| Compound | Case | Method | Remark | Result |
|---|---|---|---|---|
| hydroxylated monoclinic HfO2(-111), with 2.3 terminal OH and 2.3 bridging OH per nm² | O atom (in C6H18HfN3O3; bonded to H and O; donating an H bond to O) of the adsorbed product of the step O-Hf(NMe2)3* + O3 → O-Hf(NMe2)2(NMeCH2-OOOH)* (earlier: Hf(NMe2)4 binds at O-H and loses NMe2 as HNMe2), coverage 0.76 per nm² | HSE06 ΔSCF on r2SCAN+rVV10 geometries | its lab check passed, but had no case like this; the product may have lower forms; less sure, as electrons probably drifted into a level that the hole pulls down | O 1s core-level binding energy (CLBE, from the surface's pre-adsorption vacuum level, aligned to one measured peak) 538.81 eV; O 1s core-level shift with respect to the substrate line 3.61 eV |
| amorphous InGaZnO4 with 6.9 OH groups/nm² | surface O atom (bonded to Zn and Ga, and to Mo of the adsorbate; 0.6 Å below the adsorbate-free surface's top heavy atom) beside reacted MoO2Cl2 (split into ClMoO2 (on O) and Cl (on Ga)), coverage 0.86 per nm² | HSE06 ΔSCF on r2SCAN+rVV10 geometries | its lab check passed, but had no case like this; one small patch, and a learned potential made the glass; the surface is metastable, as it has a lower form; other products may be lower | O 1s core-level binding energy (CLBE, from the surface's pre-adsorption vacuum level, aligned to one measured peak) 536.36 eV; O 1s core-level shift with respect to the substrate line 1.82 eV |
| α-cristobalite SiO2 (101) with silanol number αOH = 4.9 nm⁻² (single silanols) | O atom (in C12H29HfO4; bonded to C and Hf; one of 3 alike) of reacted Hf(OiPr)4 (turned into C12H29HfO4 (with H from the slab, on O)), coverage 0.61 per nm² | PBEsol ΔSCF on r2SCAN+rVV10 geometries | its lab check passed, but had no case like this; other products may be lower | O 1s core-level binding energy (CLBE, from the surface's pre-adsorption vacuum level, aligned to one measured peak) 536.14 eV; O 1s core-level shift with respect to the substrate line -1.80 eV |
| clean NiSi(010) surface (indexed in Pnma with b as the shortest axis) | O atom (bonded to C, and to Si of the surface; O-C 1.30 Å, O-surface Si 1.81 Å) of intact adsorbed W(CO)6, coverage 0.89 per nm² | RPBE ΔSCF on r2SCAN+rVV10 geometries | its lab check passed, but had no case like this; the thin slab distorts; the surface is metastable, as it has a lower form; a bond of the surface opens | binding energy Eb of the oxygen 1s level with respect to the Fermi energy after calibration to one experimental line 531.78 eV |